DFT results

- smithsonite (zinc carbonate): r2SCAN mean Bader basin volume (Zn) 8.7 Å³, mean Bader basin volume (C) 2.8 Å³, mean Bader basin volume (O) 11.7 Å³
- orthorhombic Au2CaGe [Cmcm, No. 63]: r2SCAN mean Bader basin volume (Ca) 13.3 Å³, mean Bader basin volume (Au) 24.9 Å³, mean Bader basin volume (Ge) 17.6 Å³
- monoclinic IrFeAs6 [C2/m, No. 12]: r2SCAN mean Bader basin volume (Fe) 11.5 Å³, mean Bader basin volume (Ir) 19.2 Å³, mean Bader basin volume (As) 19.6 Å³
- tetragonal Rh14FeCr [P4/mmm, No. 123]: r2SCAN mean Bader basin volume (Cr) 9.6 Å³, mean Bader basin volume (Fe) 9.9 Å³, mean Bader basin volume (Rh) 14.2 Å³
- tetragonal AlZn2Ni5B2 [P4/mbm, No. 127]: r2SCAN mean Bader basin volume (Ni) 12.3 Å³, mean Bader basin volume (Zn) 10.9 Å³, mean Bader basin volume (Al) 6.2 Å³, mean Bader basin volume (B) 7.3 Å³
- HfFePt2 [P4/mmm]: r2SCAN mean Bader basin volume (Hf) 11.8 Å³, mean Bader basin volume (Fe) 11.7 Å³, mean Bader basin volume (Pt) 19.1 Å³
- monoclinic AlIn2MnSe6 [C2/c, No. 15]: r²SCAN+rVV10 mean Bader basin volume (Mn) 11.8 Å³, mean Bader basin volume (In) 20.6 Å³, mean Bader basin volume (Al) 5.5 Å³, mean Bader basin volume (Se) 30.8 Å³
- monoclinic HgCuRb2Br6 [P21/c, No. 14]: r²SCAN+U+rVV10 mean Bader basin volume (Rb) 29.5 Å³, mean Bader basin volume (Cu) 12.4 Å³, mean Bader basin volume (Hg) 22.1 Å³, mean Bader basin volume (Br) 36.7 Å³
- triclinic C9H6Br2Cl2N4O2 [P-1, No. 2]: r²SCAN+rVV10 mean Bader basin volume (C) 7.8 Å³, mean Bader basin volume (H) 3.5 Å³, mean Bader basin volume (O) 19.0 Å³, mean Bader basin volume (N) 14.9 Å³, mean Bader basin volume (Br) 33.4 Å³, mean Bader basin volume (Cl) 26.9 Å³
- Ti4CSb2P [P-3m1]: r2SCAN mean Bader basin volume (Ti) 10.1 Å³, mean Bader basin volume (C) 15.5 Å³, mean Bader basin volume (Sb) 27.2 Å³, mean Bader basin volume (P) 20.6 Å³
- monoclinic Fe2Sr2Si2C [C2/m, No. 12]: r2SCAN mean Bader basin volume (Sr) 18.7 Å³, mean Bader basin volume (Fe) 15.0 Å³, mean Bader basin volume (Si) 24.6 Å³, mean Bader basin volume (C) 15.1 Å³
- MgZn3Al3 [P63/m]: r2SCAN mean Bader basin volume (Mg) 6.1 Å³, mean Bader basin volume (Zn) 19.9 Å³, mean Bader basin volume (Al) 15.7 Å³
- tetragonal NiCs3Cl7 [P4/mbm, No. 127]: r²SCAN+U+rVV10 mean Bader basin volume (Cs) 36.9 Å³, mean Bader basin volume (Ni) 8.3 Å³, mean Bader basin volume (Cl) 30.0 Å³
- orthorhombic AlSr2LiSi2 [Ibam, No. 72]: r2SCAN mean Bader basin volume (Li) 3.7 Å³, mean Bader basin volume (Sr) 21.4 Å³, mean Bader basin volume (Al) 10.1 Å³, mean Bader basin volume (Si) 43.3 Å³
- orthorhombic Pb3Pt3Eu2La [Amm2, No. 38]: r2SCAN mean Bader basin volume (La) 21.6 Å³, mean Bader basin volume (Eu) 19.7 Å³, mean Bader basin volume (Pt) 27.3 Å³, mean Bader basin volume (Pb) 26.0 Å³
- tetragonal Ru2MgLa2Sr4O12 [P4/nmm, No. 129]: r2SCAN mean Bader basin volume (Sr) 16.2 Å³, mean Bader basin volume (La) 18.4 Å³, mean Bader basin volume (Mg) 4.1 Å³, mean Bader basin volume (Ru) 10.2 Å³, mean Bader basin volume (O) 13.4 Å³
- cubic ReZnBa2O6 [Fm-3m, No. 225]: r2SCAN mean Bader basin volume (Ba) 21.0 Å³, mean Bader basin volume (Zn) 8.7 Å³, mean Bader basin volume (Re) 9.2 Å³, mean Bader basin volume (O) 12.2 Å³
- orthorhombic Bi3In3Sr2 [Pmmm, No. 47]: r²SCAN+rVV10 mean Bader basin volume (Sr) 19.7 Å³, mean Bader basin volume (In) 29.9 Å³, mean Bader basin volume (Bi) 37.2 Å³
- triclinic W2La2O9 [P-1, No. 2]: r2SCAN mean Bader basin volume (La) 17.7 Å³, mean Bader basin volume (W) 9.4 Å³, mean Bader basin volume (O) 13.5 Å³
- rhombohedral Fe8Ta3Ti [R3m, No. 160]: r2SCAN mean Bader basin volume (Ti) 10.3 Å³, mean Bader basin volume (Ta) 15.5 Å³, mean Bader basin volume (Fe) 12.9 Å³
- orthorhombic Ni3V3Ta6C2 [Imm2, No. 44]: r2SCAN mean Bader basin volume (Ta) 14.8 Å³, mean Bader basin volume (V) 11.6 Å³, mean Bader basin volume (Ni) 14.4 Å³, mean Bader basin volume (C) 10.9 Å³
- monoclinic BiPb2KCl8 [P2/m, No. 10]: r²SCAN+rVV10 mean Bader basin volume (K) 20.9 Å³, mean Bader basin volume (Pb) 24.8 Å³, mean Bader basin volume (Bi) 20.4 Å³, mean Bader basin volume (Cl) 34.8 Å³
- CaSbAsO6 [P-31c]: r2SCAN mean Bader basin volume (Ca) 12.3 Å³, mean Bader basin volume (Sb) 9.1 Å³, mean Bader basin volume (As) 5.9 Å³, mean Bader basin volume (O) 14.1 Å³
- orthorhombic Al5Ni3La2 [Cmc21, No. 36]: r2SCAN mean Bader basin volume (La) 21.0 Å³, mean Bader basin volume (Ni) 23.4 Å³, mean Bader basin volume (Al) 13.3 Å³